Computed values

According to r2SCAN+rVV10, Cl₆CsHPu (P1) has an E_above_hull of 61 meV/atom, a cohesive energy of 3.49 eV/atom, a ρ of 3.51 g/cm3 and an E_form (SOC) of -1.868 eV/atom. At the r2SCAN+rVV10 shifted to the HSE06 gap level, C26H28CdN4O8 (P-1) shows a photon energy at which the direct absorption coefficient reaches 1 μm⁻¹ of 4.00 eV, a computed optical absorption onset relative to Eg of 0.32 eV, a photon energy at which the direct absorption coefficient reaches 10 μm⁻¹ of 4.73 eV, a direct contribution to the absorption coefficient at 589 nm of 0.00 per μm and an ideal solar cell efficiency η (thickness L = 0.5 μm, direct absorption) of 0.2 %.